DFT results

Q: What does r2SCAN+D3(BJ) give for a sheet of NbMo3S8 [Cm] (1 layer)?
A: The electronic DOS in a window of about ±0.2 eV centered on the Fermi energy is 0.271 states/eV per atom.

Task: estimate the LDA result for neutral v_{Zr} in Ge₂NiZr [#129] (simulation box of 32 atoms).
Answer: electronic DOS in a window of about ±0.4 eV centered on the Fermi energy 0.628 states/eV per atom

Q: What does r2SCAN+SOC give for AlC₂Ta₂Ti [#194]?
A: The electronic DOS in a window of about ±0.4 eV centered on the Fermi energy is 0.267 states/eV per atom.

Task: estimate the r2SCAN result for the (10-11) surface of Ti7Co6 [R-3m] (12.5 Å film).
Answer: surface energy γ 2.70 J m-2

Q: What does HSE06 give for Ag_{Mg} in CuGaMg₄ [#97] (1 of 16 replaced)?
A: The electronic DOS in a window of about ±0.4 eV centered on the Fermi energy is 0.310 states/eV per atom.

Task: estimate the HSE12 result for neutral Nᵢ in S₂SeY₃ [#164] (simulation box of 24 atoms).
Answer: electronic DOS in a window of about ±0.4 eV centered on the Fermi energy 0.320 states/eV per atom

Q: What does r2SCAN give for Ti substituting for V in Hf2Nb2VC5 [R3m] (1 in 4)?
A: The substitution energy E_sub is -1.20 eV.

Q: What does r2SCAN give for Ir₅P₂Sc₂ [#123]?
A: The unit-cell edge length a is 4.005 Å and the lattice constant c is 8.435 Å.

Q: What does r2SCAN give for Zn substituting for Al in CaMgPt2Al2 [P-3m1] (1 in 12) (remark: doubtful)?
A: The electronic DOS in a window of about ±0.4 eV centered on the Fermi energy is 0.367 states/eV per atom.

Q: What does r2SCAN+rVV10 give for neutral Ni_{Te} (5-fold site) in AlNi₆Te₂ [#8] (36-atom supercell, referenced to the pure elements) (remark: doubtful: it includes the strain energy of another functional's geometry)?
A: The formation energy is 3.05 eV.

Task: estimate the r2SCAN result for a (1 0 0)-oriented surface of Au₂BaGaSi [#129] (t_film = 9.1 Å).
Answer: ⟨dNN⟩ 2.722 Å, separation of the film's two opposite outermost atomic planes 7.120 Å and closest atom–atom distance 2.462 Å

Task: estimate the r2SCAN result for Lu_{Ta} in beta-NOTa (dopant: Lu, 25%) (remark: doubtful).
Answer: total spin magnetic moment of the cell 0.400 Bohr magnetons and largest on-site spin moment 0.164 Bohr magnetons